DFT results

Task: estimate the GGA-PBE result for a C54 TiSi2(0 0 1) slab (Fddd, orthorhombic) (8.5 Å slab).
Answer: workfunction 3.67 eV
In experiments on TiSi2 (Fddd), the work function is 4.1 eV.

Task: estimate the r2SCAN meta-GGA result for a (0 0 1)-oriented surface of Fe-Ga compound FeGa3 (P42/mnm, tetragonal) (6.6 Å slab) (remark: doubtful).
Answer: workfunction 4.43 eV

Task: estimate the DFT-LDA result for the (11-20) surface of WSiC2 (R3m) (9.3 Å film).
Answer: workfunction 4.93 eV

Q: What does r2SCAN meta-GGA give for a (1 0 0)-oriented surface of sodium aluminum germanide (NaAlGe) (P4/nmm, tetragonal) (10.4 Å slab)?
A: The workfunction is 3.61 eV.

Q: What does GGA-PBEsol give for a (0 0 1)-oriented surface of lithium cobalt arsenide (LiCoAs) (P4/nmm, tetragonal) (12.1 Å slab)?
A: The workfunction is 2.93 eV.

Q: What does DFT-LDA give for the (0001) surface of hcp Rh (P63/mmc) (6.5 Å film)?
A: The workfunction is 5.55 eV.
In experiments on Rh (fcc, Fm-3m), the work function is 4.98 eV (298 K).

Task: estimate the GGA-PBEsol result for the (110) surface of TiWSi4 (F222) (6.1 Å film).
Answer: workfunction 4.35 eV

Q: What does r2SCAN+SOC give for a (0 1 0)-oriented surface of tungsten zirconium silicide (WZrSi2) (Pmc21, orthorhombic) (10.0 Å slab)?
A: The workfunction is 3.46 eV.